Calculated properties

tetragonal In₁₀Li₂PrLa (I4/mmm) was studied in MACE-MPA-0 (machine-learned potential), where its average volume per atom equals 25.4 Å³/atom.
Within vdW-DF3-opt1, Au substituting for Ni (site 1 of 2) in Ni6AgIn4Bi (Imm2) (1 in 18) is found to have a density of states N(E) averaged over approximately EF ± 0.4 eV of 0.544 states/eV per atom.
CoCu3 (P-6m2) was studied in HSE06 hybrid DFT, where its calculated VBM–CBM gap equals 0.00 eV.
Within SevenNet-l3i5 (machine-learned potential), a gold-on-platinum substitution in rhombohedral NiPtIr₂La₆ (R3) (1 in 4) is found to have a substitution energy of 0.90 eV.
Within r2SCAN meta-GGA, a neutral missing manganese atom (site 1 of 3) in orthorhombic Co₆Mn₅Ge (Immm) (24-atom cell) is found to have a density of states N(E) averaged over approximately EF ± 0.4 eV of 0.760 states/eV per atom, a near-EF spin polarization of 7.48 %, a net magnetic moment of the simulation cell (spin only) of 45.12 μ_B and a maximum spin magnetic moment on a single atom of 3.265 μ_B.
Within r²SCAN+D3(BJ)-ATM, the monoclinic Sn₂Au₂Sr₃(001) surface (C2/m) (22.7 Å film) is found to have a workfunction of 3.34 eV.
Br substituting for S in a sheet of TaSSe (1 in 12) was studied in r2SCAN meta-GGA (remark: doubtful), where its workfunction equals 5.66 eV.
Within MACE-MPA-0 (machine-learned potential), monoclinic Fe₂Sr₂BaSi₄O₁₄ (C2) is found to have an isotropic shear modulus μ (Hill approximation) of 52.14 GPa, an E_Hill of 133.5 GPa, a highest zone-center phonon frequency of the computed cell of 972.2 cm⁻¹, a Voigt-Reuss-Hill Poisson ratio ν_VRH of 0.280, a polycrystalline longitudinal elastic wave velocity vl of 6.404 km s⁻¹ and a polycrystalline shear wave velocity of 3.541 km s⁻¹.
orthorhombic Y₄BSeS₂ (Cmmm) was studied in r²SCAN+SOC, where its ΔEf equals -1.87 eV per atom.
Within BEEF-vdW, a neutral S vacancy (site 2 of 7) in NbMo3S7Se (Cm) (24-atom cell, from the pure elements) (remark: doubtful: it includes the strain energy of another functional's geometry) is found to have a defect formation enthalpy ΔHf of 2.86 eV.
Within rev-vdW-DF2, an aluminum-on-silicon substitution in tetragonal Co₂Pt₂SiGe (P4mm) (1 in 4) is found to have a density of states N(E) averaged over approximately EF ± 0.4 eV of 0.940 states/eV per atom, a near-EF spin polarization of -37.53 %, a net magnetic moment of the simulation cell (spin only) of 4.484 μ_B and a maximum spin magnetic moment on a single atom of 0.901 μ_B.
A lutetium-on-scandium substitution in rock-salt scandium mononitride (Fm3̄m) (1 in 16) was studied in r²SCAN+D3(BJ)-ATM, where its substitution energy equals 0.44 eV.
Within WC, a sheet of Mo5Se8Te2 is found to have an ionization potential (IP) of 5.28 eV.
the hexagonal Rh₃Ru₄(0001) surface (P6₃/m) (10.7 Å film) was studied in HSE12, where its density of states N(E) averaged over approximately EF ± 0.2 eV equals 0.824 states/eV per atom.
Within rev-vdW-DF2, a palladium-on-silicon substitution in trigonal titanium disilicide (P3₂12) (1 in 18) is found to have a density of states N(E) averaged over approximately EF ± 0.4 eV of 0.514 states/eV per atom.
the rhombohedral Ga₂InBAs₄(112̄0) surface (R3m) (3.9 Å film) was studied in HSE03 (remark: doubtful: it includes the strain energy of another functional's geometry), where its specific surface energy equals 0.31 J/m2.